crystal  symmetry  lab value  functional  crystallographic density Dx [g/cc]  average distance from each atom to its closest neighbor [Å]  unit-cell parameter a [Å]  lattice parameter c [Å]  mean interatomic distance between scandium and its 3 nearest neighbouring atoms [Å]
ScAlO₃ (scandium aluminate)  R-3c  ScAlO3 (perovskite, Pnma): density 4.28 g/cm³  PBE  4.104  1.930  5.165  12.60  2.042